[DFT (r2SCAN)] amorphous In-Ga-Zn oxide (In:Ga:Zn = 1:4:1), Ga atom (bonded to 4 O; 2.99 Å from the defect) at an O vacancy holding one H (charge +1; as H on metal; the missing O was bonded to 2 Ga and 1 Zn; nearest metals Zn at 1.6 Å, Ga at 1.7 Å, Ga at 3.1 Å, Ga at 3.1 Å and Ga at 3.3 Å) (remark: not checked against measurements; a learned potential made the glass; without the cell's charged background, about 0.2 eV higher per unit of positive charge; with the core hole its sign may differ): initial-state Ga 1s binding energy relative to the average for gallium in the defect-free film = 0.24 eV, initial-state Ga 1s core-level binding energy shift relative to the same atom in the defect-free structure = -0.20 eV
[DFT (r2SCAN)] amorphous In-Ga oxide (In:Ga = 1:1), Ga atom (bonded to 4 O; to 5 O without the defect; 2.83 Å from the defect) at an O vacancy holding one H (charge +1; as H on metal; the missing O was bonded to 1 In and 2 Ga; nearest metals Ga at 1.6 Å, In at 2.2 Å, Ga at 2.8 Å, In at 3.4 Å and Ga at 3.6 Å) (remark: not checked against measurements; a learned potential made the glass; includes a lasting rearrangement of the glass; without the cell's charged background, about 0.2 eV higher per unit of positive charge; with the core hole its sign may differ): initial-state Ga 1s binding energy relative to the average for gallium in the defect-free film = -0.27 eV, initial-state Ga 1s core-level binding energy shift relative to the same atom in the defect-free structure = -0.25 eV
[DFT (r2SCAN)] non-crystalline In-Ga oxide of metal composition In:Ga = 1:2, Ga atom (bonded to 4 O; 3.84 Å from the defect) at an O vacancy holding two H (charge +2; as one H on metal and a hydroxyl; the missing O was bonded to 2 Ga; nearest metals Ga at 1.8 Å, Ga at 2.0 Å, Ga at 2.7 Å, In at 3.3 Å and In at 3.5 Å) (remark: not checked against measurements; a learned potential made the glass; without the cell's charged background, about 0.2 eV higher per unit of positive charge; with the core hole its sign may differ): initial-state Ga 1s binding energy relative to the average for gallium in the defect-free film = -0.04 eV, initial-state Ga 1s core-level binding energy shift relative to the same atom in the defect-free structure = -0.05 eV
[DFT (r2SCAN)] amorphous In-Ga-Zn oxide (In:Ga:Zn = 3:2:1), Ga atom (bonded to 5 O; to 4 O without the defect; 2.98 Å from the defect) at interstitial H (charge -1; as a hydroxyl; nearest metals Ga at 2.4 Å, In at 2.7 Å, Ga at 2.8 Å, Ga at 3.0 Å and Ga at 3.0 Å) (remark: not checked against measurements; a learned potential made the glass; metals trap two of the electrons, and in HSE06 such forms are almost never as stable as charge +1; without the cell's charged background, about 0.2 eV higher per unit of positive charge; with the core hole its sign may differ): initial-state Ga 1s binding energy relative to the average for gallium in the defect-free film = 0.04 eV, initial-state Ga 1s core-level binding energy shift relative to the same atom in the defect-free structure = -0.23 eV
[DFT (r2SCAN)] amorphous In-Ga-Zn oxide (In:Ga:Zn = 2:1:3), Ga atom (bonded to 4 O; 3.82 Å from the defect) at an O vacancy (charge 0; the missing O was bonded to 3 In and 1 Zn; nearest metals Zn at 1.9 Å, In at 1.9 Å, In at 2.1 Å, In at 2.3 Å and Ga at 3.3 Å) (remark: not checked against measurements; a learned potential made the glass; with the core hole its sign may differ): initial-state Ga 1s binding energy relative to the average for gallium in the defect-free film = 0.03 eV, initial-state Ga 1s core-level binding energy shift relative to the same atom in the defect-free structure = 0.03 eV
[DFT (r2SCAN)] non-crystalline Ga-Zn oxide of metal composition Ga:Zn = 2:1, Ga atom (bonded to 4 O; 3.96 Å from the defect) at an O vacancy (charge 0; the missing O was bonded to 2 Ga and 1 Zn; nearest metals Ga at 1.5 Å, Ga at 1.6 Å, Zn at 2.4 Å, Zn at 3.1 Å and Ga at 3.2 Å) (remark: not checked against measurements; a learned potential made the glass; with the core hole its sign may differ): initial-state Ga 1s binding energy relative to the average for gallium in the defect-free film = 0.25 eV, initial-state Ga 1s core-level binding energy shift relative to the same atom in the defect-free structure = -0.02 eV
[DFT (r2SCAN)] amorphous InGaZnO4 (cooled at 270 K/ps), Ga atom (bonded to 4 O; 3.47 Å from the defect) at an O vacancy with one H 3.5 Å away (charge -1; as H on metal; the missing O was bonded to 1 In and 3 Zn; the metals nearest to the vacant site are In at 1.6 Å, In at 1.8 Å, Zn at 2.0 Å, Zn at 3.6 Å and In at 3.9 Å) (remark: not checked against measurements; a learned potential made the glass; metals trap two of the electrons, and in HSE06 such forms are almost never as stable as charge +1; includes a lasting rearrangement of the glass; without the cell's charged background, about 0.2 eV higher per unit of positive charge; with the core hole its sign may differ): initial-state Ga 1s binding energy relative to the average for gallium in the defect-free film = 0.18 eV, initial-state Ga 1s core-level binding energy shift relative to the same atom in the defect-free structure = 0.05 eV
[DFT (r2SCAN)] non-crystalline In-Ga oxide of metal composition In:Ga = 1:5, Ga atom (bonded to 4 O; 2.56 Å from the defect) at interstitial H (charge +1; as a hydroxyl; nearest metals Ga at 2.3 Å, Ga at 2.5 Å, In at 2.5 Å, Ga at 2.6 Å and Ga at 3.0 Å) (remark: not checked against measurements; a learned potential made the glass; without the cell's charged background, about 0.2 eV higher per unit of positive charge; with the core hole its sign may differ): initial-state Ga 1s binding energy relative to the average for gallium in the defect-free film = -0.41 eV, initial-state Ga 1s core-level binding energy shift relative to the same atom in the defect-free structure = 0.31 eV
[DFT (r2SCAN)] non-crystalline Ga-Zn oxide of metal composition Ga:Zn = 5:1, Ga atom (bonded to 5 O; 3.18 Å from the defect) at an O vacancy (charge +2; the missing O was bonded to 2 Ga and 1 Zn; nearest metals Ga at 1.8 Å, Zn at 2.4 Å, Ga at 2.5 Å, Ga at 3.2 Å and Ga at 3.5 Å) (remark: not checked against measurements; a learned potential made the glass; without the cell's charged background, about 0.2 eV higher per unit of positive charge; with the core hole its sign may differ): initial-state Ga 1s binding energy relative to the average for gallium in the defect-free film = 0.35 eV, initial-state Ga 1s core-level binding energy shift relative to the same atom in the defect-free structure = 0.06 eV
[DFT (r2SCAN)] a-In–Ga–Zn–O with cation ratio In:Ga:Zn = 2:3:1, Ga atom (bonded to 5 O; 3.55 Å from the defect) at an O vacancy (charge 0; the missing O was bonded to 2 In, 1 Ga and 1 Zn; nearest metals In at 1.9 Å, Ga at 2.2 Å, Zn at 2.4 Å, In at 2.8 Å and Ga at 3.5 Å) (remark: not checked against measurements; a learned potential made the glass; with the core hole its sign may differ): initial-state Ga 1s binding energy relative to the average for gallium in the defect-free film = -0.45 eV, initial-state Ga 1s core-level binding energy shift relative to the same atom in the defect-free structure = 0.17 eV